With rVV10, we obtain for Ag3Ca3AsP2 (P3, #143) (remark: doubtful: it includes the strain energy of another functional's geometry) an energy measured from that of the P-62m ordering with an unlike-pair fraction of 67% of 3.247 meV/atom.